- orthorhombic K2P2S6 [Immm]: r²SCAN net magnetic moment μ 0.00 μB per atom
- orthorhombic La2ThGa [Cmcm]: r²SCAN net magnetic moment μ 0.00 μB per atom
- orthorhombic RbLaSe3 [Pmmn]: r2SCAN+rVV10 net magnetic moment μ 0.00 μB per atom
- phosgenite-type lead bromocarbonate: r2SCAN+rVV10 net magnetic moment μ 0.00 μB per atom
- ZrPdCuBi [F-43m]: r²SCAN net magnetic moment μ 0.00 μB per atom
- tetragonal KCo2P2 [I4/mmm]: r2SCAN+rVV10 net magnetic moment μ 0.00 μB per atom
- hexagonal Ti3Cr3BP2 [P-62m]: r²SCAN net magnetic moment μ 0.35 μB per atom
- trigonal Li2MgPd3 [P-3m1]: r²SCAN net magnetic moment μ 0.00 μB per atom
- cubic Ca2CuH6 [Fm-3m]: r²SCAN (remark: the magnetic order is undecided) net magnetic moment μ 0.02 μB per atom
- TlSbP2Se6 [Pc]: r2SCAN+rVV10 net magnetic moment μ 0.00 μB per atom
- rock-salt barium oxide [Fm-3m]: HSE net magnetic moment μ 0.00 μB per atom
- hexagonal Pt3CdAl2 [P6/mmm]: r²SCAN net magnetic moment μ 0.00 μB per atom